Q: What does DFT (PBEsol) give for the (11-20) surface of CoAuSn6 in R-3 (12.6 Å film)?
A: The ⟨d<sub>NN</sub>⟩ is 2.521 angstrom, the film thickness measured between the outermost atomic centers is 11.24 angstrom and the closest atom–atom distance is 2.367 angstrom.

Q: What does DFT (PBEsol) give for a (11-20) film of HgZnS<sub>2</sub> (film thickness ~8 Å, plane indexed on the ordered lattice, Se replacing the outermost S atoms)?
A: The ⟨d<sub>NN</sub>⟩ is 2.350 angstrom, the thickness excluding van der Waals radii is 7.047 angstrom and the substituent–host NN distance in the slab is 2.387 angstrom.

Q: What does r2SCAN meta-GGA give for Cs<sub>2</sub>TcF<sub>6</sub>(11-20) surface in P-3m1 (9.3 Å slab)?
A: The ⟨d<sub>NN</sub>⟩ is 2.178 angstrom, the film thickness measured between the outermost atomic centers is 8.748 angstrom and the closest atom–atom distance is 1.881 angstrom.

Q: What does HSE06 hybrid DFT give for CaTl<sub>2</sub>Br<sub>4</sub>(100) surface in C2/m (12.2 Å slab)?
A: The ⟨d<sub>NN</sub>⟩ is 2.986 angstrom, the film thickness measured between the outermost atomic centers is 10.35 angstrom and the closest atom–atom distance is 2.873 angstrom.

Q: What does HSE06 hybrid DFT give for NaIn<sub>2</sub>I<sub>3</sub>(001) surface in Immm (14.3 Å slab)?
A: The ⟨d<sub>NN</sub>⟩ is 3.280 angstrom, the film thickness measured between the outermost atomic centers is 12.14 angstrom and the closest atom–atom distance is 3.112 angstrom.

Q: What does r2SCAN meta-GGA give for the (110) surface of TaMo10 in C2/m (12.4 Å film)?
A: The ⟨d<sub>NN</sub>⟩ is 2.617 angstrom, the film thickness measured between the outermost atomic centers is 11.58 angstrom and the closest atom–atom distance is 2.479 angstrom.

Q: What does r2SCAN meta-GGA give for the (100) surface of Ba2Bi in I4/mmm (5.2 Å film)?
A: The ⟨d<sub>NN</sub>⟩ is 3.520 angstrom, the film thickness measured between the outermost atomic centers is 5.118 angstrom and the closest atom–atom distance is 3.473 angstrom.

Task: estimate the DFT (PBEsol) result for MnFe<sub>5</sub>Al<sub>6</sub>(010) surface in Cmmm (12.1 Å slab).
Answer: ⟨d<sub>NN</sub>⟩ 2.452 angstrom, film thickness measured between the outermost atomic centers 10.70 angstrom and closest atom–atom distance 2.401 angstrom

Q: What does r2SCAN meta-GGA give for the (001) surface of Mg2Au2Ag3 in C2/m (12.9 Å film)?
A: The ⟨d<sub>NN</sub>⟩ is 2.766 angstrom, the film thickness measured between the outermost atomic centers is 11.89 angstrom and the closest atom–atom distance is 2.722 angstrom.

Task: estimate the DFT (PBEsol) result for a (010) film of Fe<sub>2</sub>PVO<sub>7</sub> (~8 Å thick ({11-20} of the parent hexagonal lattice), outermost O replaced by S).
Answer: ⟨d<sub>NN</sub>⟩ 1.717 angstrom, thickness excluding van der Waals radii 8.159 angstrom and substituent–host NN distance in the slab 2.184 angstrom

Task: estimate the r2SCAN meta-GGA result for SrIrSi(100) surface in P4/nmm (12.2 Å slab).
Answer: ⟨d<sub>NN</sub>⟩ 2.602 angstrom, film thickness measured between the outermost atomic centers 11.06 angstrom and closest atom–atom distance 2.299 angstrom

Task: estimate the DFT (PBEsol) result for TaNbN<sub>2</sub>(100) surface in Imm2 (4.3 Å slab).
Answer: ⟨d<sub>NN</sub>⟩ 2.073 angstrom, film thickness measured between the outermost atomic centers 2.873 angstrom and closest atom–atom distance 2.042 angstrom

Q: What does r2SCAN meta-GGA give for IrPt<sub>8</sub>(110) surface in I4/mmm (11.7 Å slab)?
A: The ⟨d<sub>NN</sub>⟩ is 2.724 angstrom, the film thickness measured between the outermost atomic centers is 9.698 angstrom and the closest atom–atom distance is 2.695 angstrom.

Task: estimate the r2SCAN meta-GGA result for the (110) surface of IrRhCoAl3 in P4mm (4.2 Å film).
Answer: ⟨d<sub>NN</sub>⟩ 2.490 angstrom, film thickness measured between the outermost atomic centers 2.330 angstrom and closest atom–atom distance 2.462 angstrom

Task: estimate the r2SCAN meta-GGA result for HgBi<sub>2</sub>(10-11) surface in P-3m1 (9.4 Å slab).
Answer: ⟨d<sub>NN</sub>⟩ 2.992 angstrom, film thickness measured between the outermost atomic centers 8.628 angstrom and closest atom–atom distance 2.971 angstrom

Task: estimate the r2SCAN meta-GGA result for the (0001) surface of Ti4Ir3 in P63/m (11.0 Å film).
Answer: ⟨d<sub>NN</sub>⟩ 2.516 angstrom, film thickness measured between the outermost atomic centers 9.036 angstrom and closest atom–atom distance 2.484 angstrom